PBEsol predicts that Nb₂IrCu (space group P4/mmm, No. 123) has an incompressibility of 215 GPa.